First-principles data

crystal  symmetry  method  crystallographic density D_x [g cm⁻³]
monoclinic strontium copper manganese selenide SrCuMnSe₃  P2₁/m, #11  r²SCAN  5.40